We ran DFT (LDA) on IrMg2Si2 [P4/mbm, No. 127] (remark: doubtful: it includes the strain energy of another functional's geometry) and found that its formation energy is -0.5 eV per atom.
We ran optB88-vdW on ScFe2MoN [P4/mmm, No. 123] (remark: doubtful: it includes the strain energy of another functional's geometry) and found that its formation energy is -0.3 eV per atom.
We ran r²SCAN-L on Mg3Zn3SSe2Te3 [Pm] (remark: doubtful: it includes the strain energy of another functional's geometry) and found that its formation energy is -0.9 eV per atom.
When CdZnMg4S6 [C2/m, No. 12] is calculated with vdW-DF2, the formation energy is -1.3 eV per atom.
When CuBaAs2 [Cmcm, No. 63] is calculated with DFT (r2SCAN), the formation energy is -0.7 eV per atom.
When SrS3 [P-421m] is calculated with PET-OMAD-S (machine-learned potential), the formation energy is -1.1 eV per atom.
We ran DFT (LDA) on WZrTi2N4 [Pmm2] (remark: doubtful: it includes the strain energy of another functional's geometry) and found that its formation energy is -1.7 eV per atom.
When PdNb3 [Pm-3n, No. 223] is calculated with BEEF-vdW, the formation energy is -0.1 eV per atom.
We ran SCAN+rVV10 on TaGaBa2O6 [P4/mmm, No. 123] and found that its formation energy is -3.1 eV per atom.
We ran MACE-MPA-0 (machine-learned potential) on SrAg4As2 [R-3m, No. 166] and found that its formation energy is -0.3 eV per atom.
We ran PET-OMat-S (machine-learned potential) on Ti3VC4 [Cmmm, No. 65] and found that its formation energy is -0.8 eV per atom.
We ran DFT (r2SCAN) on Cu4Ni5CoLa2 [Cmmm, No. 65] and found that its formation energy is -0.2 eV per atom.
When YLi2NaP2 [P-3m1, No. 164] is calculated with DFT (r2SCAN), the formation energy is -1.1 eV per atom.
When GaAl2In3Sb6 [C2/m, No. 12] is calculated with PET-OMat-S (machine-learned potential), the formation energy is 0.1 eV per atom.
When LaScNi4In2 [P-6m2] is calculated with DFT-PBEsol, the formation energy is -0.4 eV per atom.
When Sc6AgAuIn4 [I4/mmm] is calculated with hybrid DFT (HSE06), the formation energy is -0.5 eV per atom.
We ran optB88-vdW on TiZrSe2Te2 [P3m1, No. 156] and found that its formation energy is -1.1 eV per atom.
We ran PET-OMAD-S+D3(BJ) (machine-learned potential) on ZrBa6Se6S2 [I4/mmm, No. 139] and found that its formation energy is -1.9 eV per atom.
When Ru3NbSi4 [R3, No. 146] is calculated with hybrid DFT (HSE06), the formation energy is -0.7 eV per atom.
We ran hybrid DFT (HSE06) on CuPtTa [P-6m2, No. 187] and found that its formation energy is -0.4 eV per atom.
We ran PET-MAD-S 1.6 (machine-learned potential) on CdRb2F4 [I4/mmm, No. 139] and found that its formation energy is -2.8 eV per atom.
When Ti3HfCN2 [Imm2, No. 44] is calculated with hybrid DFT (HSE06) (remark: doubtful: it includes the strain energy of another functional's geometry), the formation energy is -1.3 eV per atom.
We ran hybrid DFT (HSE06) on AuCuRh8 [P4/m, No. 83] and found that its formation energy is 0.1 eV per atom.
We ran hybrid DFT (HSE06) on Ru3V2 [I4/mmm, No. 139] (remark: doubtful: it includes the strain energy of another functional's geometry) and found that its formation energy is -0.4 eV per atom.
We ran vdW-DF-cx on IrPt3Mo4 [Cmm2, No. 35] (remark: doubtful: it includes the strain energy of another functional's geometry) and found that its formation energy is -0.4 eV per atom.
When Li3Rh6Si2Ge [Immm] is calculated with PET-MAD-S 1.6 (machine-learned potential), the formation energy is -0.8 eV per atom.
When ZrNi2As2 [P-3m1] is calculated with vdW-DF-cx, the formation energy is -0.6 eV per atom.
We ran hybrid DFT (HSE06) on InHgPTe [R3m, No. 160] and found that its formation energy is -0.2 eV per atom.
We ran hybrid DFT (HSE06) on Hf3NbC4 [Pmmm, No. 47] (remark: doubtful: it includes the strain energy of another functional's geometry) and found that its formation energy is -1.0 eV per atom.
When TaPt2Al [P4/mmm] is calculated with DFT (r2SCAN), the formation energy is -0.8 eV per atom.
When LaTi5Al4 [P4/mmm] is calculated with DFT-PBEsol, the formation energy is -0.2 eV per atom.
When Li2SrSnTe2Se2 [Fmm2] is calculated with MACE-MPA-0 (machine-learned potential), the formation energy is -1.0 eV per atom.